DFT results

an O vacancy near the interface of SiO2 on Si(001) (model 2), 1.4 Å into the amorphous SiO2 from interface 1, total charge 0, reaction: Si-Si + H2O → Si-OH + H-Si | HSE06 (remark: one path at one site in one model; not checked against measurements) | ETS relative to neutral site + H2O(g) 1.32 eV | EFS relative to neutral site + H2O(g) -0.92 eV
β-Si3N4(0001) surface terminated with 6.0 OH nm⁻² and 6.0 NH nm⁻², reaction O-H* + Mo(NtBu)2(NMe2)2 → O-Mo(NtBu)(NHtBu)(NMe2)2* (Mo(NtBu)2(NMe2)2 = bis(tert-butylimido)bis(dimethylamido)molybdenum), surface cell area 1.50 nm², p = 10 Pa | transition-state theory on r²SCAN+rVV10 (remark: this method missed its lab check on sticking probabilities; a lower path may exist; the product can fall back, so it assumes a further step that takes 1 s; the slab has a lower form; with estimated vibrations) | log10 of the net turnover frequency in s⁻¹ at 150 °C, neglecting competing reactions -3.2 | log10 of the net turnover frequency in s⁻¹ at 250 °C, neglecting competing reactions -6.0 | log10 of the net turnover frequency in s⁻¹ at 350 °C, neglecting competing reactions -7.8 | log10 of the net turnover frequency in s⁻¹ at 450 °C, neglecting competing reactions -9.2
gas-phase dissociation VCl3(NMe2)⁻ → VCl2(NMe2)⁻ + Cl | ωB97M-V//ωB97X-D3(BJ) (remark: not checked against measurements) | E_diss at 0 K 4.40 eV
a-SiO2 with an OH site density of 4.1 sites/nm², reaction [C2H2N3]* + HfCp(NMe2)3 → NMe2* + [C2H2N3]Hf(C5H5)(NMe2)2 (HfCp(NMe2)3 = (cyclopentadienyl)tris(dimethylamido)hafnium) at a full inhibitor layer of 1,2,4-triazole (bound by triazole + OH* → C2H2N3* + H2O; 3.4 per nm²), surface cell area 1.45 nm², p = 10 Pa | transition-state theory on ωB97M-V//r²SCAN+rVV10 (remark: not checked against measurements; a higher saddle may lie on the way; an unconfirmed saddle; one patch of a glass that a learned potential made; the slab has a lower form; with estimated vibrations) | Arrhenius activation energy of the surface reaction starting from the adsorbed state at 250 °C 0.30 eV | decadic logarithm of the rate coefficient in s⁻¹ for reaction out of the adsorbed state at 250 °C 8.3 | log10 γ (γ = reaction probability per collision) at 250 °C -1.9
phosphosilicate glass with one P to eight Si (modelled as Si32P4O74), reaction Si-O + H2 → Si-H + H-O of one molecule with one Si-O bond, at one 1.62 Å bond picked as typical, with the attacked Si bonded to 4 O, and the leaving O to 2 Si at an angle of 148° to the bond | r²SCAN+rVV10 (remark: this method missed its lab check on reaction energies; the glass is a bond-switching model) | G(products) − G(reactants) at 25 °C with each gas at 1 bar 2.01 eV | G(products) − G(reactants) at 400 °C with each gas at 1 bar 2.48 eV | G(products) − G(reactants) at 900 °C with each gas at 1 bar 3.11 eV
a single Ru adatom on Si(100)-(2×1), with one NH2 and one H on each dimer, and every NH2 on the same side of the row, including any reaction with the surface | PBEsol (remark: the same calculation in r2SCAN+rVV10 missed its lab check; may include a change of the surface itself; an atom lies within the surface; it reacts with the surface, and a lower structure may well be missing) | single-atom adsorption strength relative to the gas-phase atom (higher = more strongly bound) 6.40 eV
Ga-As bond breaking by OH⁻(aq) in GaAs modeled as a Ga(OH)2(H2O)-AsH2 cluster, 1 M etchant, +4 explicit H2O, hydrolytic cleavage | PBE0-D3(BJ)/SMD//B3LYP-D4 (remark: this method missed its lab check; includes the metal's uptake of water; the metal may hold too few waters) | ΔG of the reactant complex vs. separated reactants (25 °C) -53.2 kJ mol⁻¹ | Gibbs energy of the intermediate relative to the separated reactants (with the bond broken and no new group other than water on the metal, 25 °C) 16.8 kJ/mol | ΔG of TS2 vs. separated reactants (H transfer, 25 °C) 18.8 kJ mol⁻¹ | ΔG of the product complex vs. separated reactants (25 °C) -37.9 kJ mol⁻¹
gaseous TiO(OH)2⁻, doublet, anion of: dihydroxooxotitanium | ωB97X-D3(BJ) | Ti partial atomic charge (Hirshfeld) 0.28 e | Hirshfeld partial charge on the terminal oxygen bound to the central titanium -0.59 e | Hirshfeld charge on each OH ligand -0.34 e | integrated spin density on the Ti atom (Hirshfeld partitioning) 0.98 | Hirshfeld atomic spin population of the lone oxygen atom on the central titanium -0.01 | Hirshfeld spin population per hydroxo ligand 0.01
amorphous InGaZnO4, O atom (bonded to 3 In and 1 Zn; 3.62 Å from the defect) at interstitial H (charge +1; as a hydroxyl; nearest metals Ga at 2.3 Å, In at 2.7 Å, In at 2.8 Å, Ga at 2.8 Å and In at 3.0 Å) | r2SCAN (remark: not checked against measurements; a learned potential made the glass; without the cell's charged background, about 0.2 eV higher per unit of positive charge; with the core hole its sign may differ) | initial-state chemical shift of the O 1s binding energy from its mean in the defect-free film 0.19 eV | initial-state ΔBE(O 1s) vs. the same atom without the defect 0.08 eV
orthorhombic (Pca2_1) Hf0.5Zr0.5O2(111) ferroelectric capacitor with Ru(0001) electrodes at zero bias, 6 cation planes thick, ordered alloy, hcp Ru strained to fit the film, abrupt single-domain model, polarization counted from cubic fluorite, with La in place of all the outermost cations and 1/2 O removed for each outermost cation at its top interface, polarized toward the top interface | LDA on r²SCAN+rVV10 geometries (remark: the same calculation in HSE06 missed its lab check) | Φn (P pointing away from the interface) 1.44 eV | electron barrier height for polarization directed toward the interface 1.86 eV | Schottky barrier for holes ΦBp (P away from the contact) 2.45 eV | Φp (P pointing toward the interface) 2.04 eV
polar Pca2₁ HfO2 with cation-site fractions of 6.25% Lu and 6.25% Ta, zero stress, single Hf28Lu2Ta2O64 SQS, homogeneous polarization switching via the tetragonal phase | r²SCAN+rVV10 | V/N_cation at the transition state 33.37 Å3 | computed band gap (at the transition state) 4.3 eV
Cu(100) (clean surface), ordered monolayer of the phosphonic acid C18H39O3P (R-PO(OH)2 → RPO3H* + ½ H2, R = octadecyl) | optB88-vdW on rev-vdW-DF2 geometries (remark: this kind of calculation missed its lab check; at one density or more, a proton has passed between the heads, so the equation gives their average form) | grafting density σ with minimum energy per molecule (σ = 3.94, 4.51 or 5.26) 4.51 molecules/nm²
pentaniobium trisilicide (Nb5Si3) (space group I4/mcm) | RPBE//rev-vdW-DF2 (remark: not checked against measurements) | harmonic-level free energy change on formation from the elements at 200 °C -0.648 eV atom⁻¹ | harmonic-level free energy change on formation from the elements at 300 °C -0.642 eV atom⁻¹ | harmonic-level free energy change on formation from the elements at 400 °C -0.636 eV atom⁻¹
adsorbate-free Ru (0001) facet, surface Ru atom (bonded to 9 Ru, and to Si of the adsorbate; level with the adsorbate-free surface's top heavy atom) beside reacted SiMe2Cl2 (split into C2H6ClSi (on Ru) and Cl (on Ru)), θ = 0.99 nm⁻² | PBEsol ΔSCF on r²SCAN+rVV10 geometries (remark: its lab check passed, but had no case like this; other products may be lower) | Ru 3d5/2 core-level binding energy (CLBE, Fermi-level reference, aligned to one measured peak) 279.61 eV | ΔBE(Ru 3d5/2) vs. the substrate peak -0.38 eV
CH3CHC(a) → CH2CHC(a) + H(a) on the Al-terminated (100) face of RuAl | optB88-vdW//rev-vdW-DF2 (remark: not checked against measurements) | surface reaction energy ΔE, each adsorbate in its own cell -0.15 eV
one Ag atom on free-standing monolayer graphene with a single C vacancy at 4% biaxial stretching | rev-vdW-DF2 on r²SCAN+rVV10 geometries (remark: not checked against measurements; leaving the opening costs more) | activation energy for penetration of the sheet from the site where it lands 1.63 eV